{"compound": "tetragonal intermetallic Hf2NbGa (110)", "space_group": "No. 123", "system": "4.9-Å-thick slab", "method": "HISS", "density of states within about 0.2 eV of the Fermi level [states/eV per atom]": 0.892}
{"compound": "tetragonal intermetallic Co3Ni4Cu", "space_group": "No. 99", "system": "Rh_Co (next to 8 Co and 4 Cu), 16.7% Rh doping", "method": "GGA-PBEsol", "density of states within about 0.4 eV of the Fermi level [states/eV per atom]": 1.236, "spin polarisation near the Fermi level [%]": -55.56, "net spin moment of the cell [μB]": 13.56, "largest spin moment on one atom [μB]": 1.713}
{"compound": "K2Li4SbAs", "space_group": "Pmm2", "method": "AM05", "transverse speed of sound in a polycrystal [km/s]": 2.181, "elastic Debye temperature [K]": 244.5}
{"compound": "cubic intermetallic La3Pt3Bi4", "space_group": "No. 220", "system": "Hf_La, 16.7% Hf doping", "method": "LAK", "density of states within about 0.4 eV of the Fermi level [states/eV per atom]": 0.679}
{"compound": "HfZr2MoC4", "space_group": "R3m", "system": "neutral Hf-on-Zr antisite (site 1 of 2), 32-atom cell, from the pure elements", "method": "r²SCAN+SOC", "remark": "doubtful: the cells may differ in a second way, such as a distortion that only some of them made, so their differences needn't come from the stated change", "formation energy [eV]": -0.26}
{"compound": "rhombohedral sodium iron bismuth oxide NaFe2BiO6", "space_group": "No. 146", "method": "r²SCAN", "largest spin moment on one atom [μB]": 3.686}
{"compound": "monoclinic cadmium mercury zinc telluride Cd4HgZnTe6", "space_group": "No. 8", "system": "Zn_Te^× (site 5 of 6), 36-atom cell, chemical potentials of the pure elements", "method": "GGA-PBEsol", "formation energy [eV]": 2.56}
{"compound": "hexagonal perovskite rubidium cobalt trichloride (11-20)", "space_group": "No. 194", "system": "10.4-Å-thick slab", "method": "HSE06", "mean distance to the nearest neighbour [Å]": 2.608, "distance between the film's outermost nuclei [Å]": 10.32, "shortest distance between two atoms [Å]": 2.386}
{"compound": "monoclinic Au2AlGaGe2Se8", "space_group": "No. 5", "method": "HSE06", "energy of mixing from AuGaGeSe4 and AuAlGeSe4 in the I-4 structure [meV/atom]": 0.091}
{"compound": "Ti5AlPb2", "space_group": "I4/mcm", "system": "(101) surface, 11.6 Å film", "method": "GGA-PBEsol", "density of states within about 0.2 eV of the Fermi level [states/eV per atom]": 1.298}
{"compound": "Hf5Co2Sb", "space_group": "Fmmm", "method": "r²SCAN", "lattice constant a [Å]": 9.906, "lattice constant b [Å]": 9.907, "lattice constant c [Å]": 12.65}
{"compound": "YAlSn2", "space_group": "P4/mmm", "system": "neutral Y-on-Sn antisite, 32-atom cell, from the pure elements", "method": "PET-OMAD-S (machine-learned potential)", "formation energy [eV]": -0.34}
{"compound": "orthorhombic perovskite YGaO3", "system": "Cd_Y, 1-in-8 replacement", "method": "HSE06", "theoretical widest gap near the Fermi level [eV]": 4.354, "theoretical gap between filled and empty levels [eV]": 0.725, "net spin moment of the cell [μB]": 1, "largest spin moment on one atom [μB]": 0.363}
{"compound": "monoclinic intermetallic Sr2Cu (010)", "space_group": "No. 12", "system": "4.3-Å-thick slab", "method": "vdW-DF3-opt2", "remark": "doubtful", "density of states within about 0.2 eV of the Fermi level [states/eV per atom]": 0.738}
{"compound": "TaIrCoAl", "space_group": "P4mm", "system": "neutral Al-on-Ta antisite, 32-atom cell, from the pure elements", "method": "AM05", "remark": "doubtful: it includes the strain energy of another functional's geometry", "formation energy [eV]": 0.16}
{"compound": "orthorhombic Zr2N2O", "space_group": "No. 71", "system": "vanadium-on-Zr substitution, 10% V-doped, at a (100) biaxial strain of +3% (ordered structure's axes)", "method": "MGGAC", "remark": "doubtful", "theoretical widest gap near the Fermi level [eV]": 1.252}
{"compound": "tetragonal intermetallic Pd5Cu4", "space_group": "No. 139", "system": "O_i^×, 27-atom host supercell, Cu-rich regime", "method": "MACE-MPA-0 (machine-learned potential)", "formation energy [eV]": 0.46}
{"compound": "Mg3Ge2", "space_group": "P43212", "system": "(100) surface, 8.0 Å film", "method": "GGA-PBEsol", "work function [eV]": 3.82}
{"compound": "orthorhombic potassium lithium aluminum phosphide K2LiAlP2", "space_group": "No. 72", "method": "PET-OMAD-S (machine-learned potential)", "formation energy [eV per atom]": -0.66}
{"compound": "monoclinic hafnium titanium niobium telluride HfTiNbTe6", "space_group": "No. 8", "method": "BEEF-vdW", "density of states within about 0.4 eV of the Fermi level [states/eV per atom]": 0.565, "energy of mixing from Hf2NbTe6 and Ti2NbTe6 in the C2/m structure [meV/atom]": 2.886}
{"compound": "monoclinic silver copper tin telluride AgCuSnTe3 (010)", "space_group": "No. 11", "system": "4.3-Å-thick slab", "method": "HISS", "remark": "doubtful: this k-mesh is coarse for a metal", "electron affinity [eV]": 4.50}
{"compound": "monoclinic La6As2SbBi2P", "space_group": "No. 12", "method": "MACE-MPA-0 (machine-learned potential)", "volume [Å³ per atom]": 32.6}
{"compound": "tetragonal intermetallic Mg6CuZn (100)", "space_group": "No. 139", "system": "11.0-Å-thick slab", "method": "HSE06", "work function [eV]": 3.91}
{"compound": "trigonal radium iridium platinum oxide RaIrPtO6", "space_group": "No. 149", "method": "mBEEF", "remark": "doubtful: it includes the strain energy of another functional's geometry", "formation energy [eV per atom]": -1.30}
{"compound": "orthorhombic magnesium vanadium oxide MgVO3", "space_group": "No. 63", "system": "Ga_Mg, 1-in-6 replacement", "method": "GGA-PBEsol", "remark": "doubtful: the moment doesn't fit the electron count, so bands are partly filled on this k-mesh", "net spin moment of the cell [μB]": 6.479, "largest spin moment on one atom [μB]": 0.892}
{"compound": "rhombohedral intermetallic SrCa2Mg2Ga2 (11-20)", "space_group": "No. 166", "system": "9.7-Å-thick slab", "method": "BEEF-vdW", "remark": "doubtful: it includes the strain energy of another functional's geometry", "surface energy [J/m²]": 0.70}
{"compound": "Mg3Cd3S4Te2", "space_group": "Cm", "system": "In substituting for Mg (site 1 of 3), 1 in 9", "method": "HSE06", "theoretical widest gap near the Fermi level [eV]": 1.100, "theoretical gap between filled and empty levels [eV]": 0.000}
{"compound": "PtCu2", "space_group": "P-3m1", "system": "(11-20) surface, 8.0 Å film", "method": "HSE12s", "remark": "doubtful: it includes the strain energy of another functional's geometry", "surface energy [J/m²]": 1.81}
{"compound": "L12 VPd3", "method": "LDA", "formation energy [eV per atom]": -0.24}
{"compound": "D019 WIr3", "space_group": "P63/mmc", "system": "Ge substituting for W, 1 in 6", "method": "MS1", "density of states within about 0.4 eV of the Fermi level [states/eV per atom]": 0.476}
{"compound": "orthorhombic hafnium cobalt nickel silicide Hf3Co2Ni2Si5", "space_group": "No. 25", "system": "V_Hf^× (site 2 of 2), supercell of 24 atoms", "method": "r²SCAN", "density of states within about 0.4 eV of the Fermi level [states/eV per atom]": 0.439, "spin polarisation near the Fermi level [%]": 2.01, "net spin moment of the cell [μB]": 2.715, "largest spin moment on one atom [μB]": 1.594}
{"compound": "Hf2ZrTiSi8", "space_group": "C222", "system": "neutral Si vacancy (next to 2 Hf, 9 Si, 1 Ti and 2 Zr), 24-atom cell, from the pure elements", "method": "GGA-PBEsol", "formation energy [eV]": 2.61}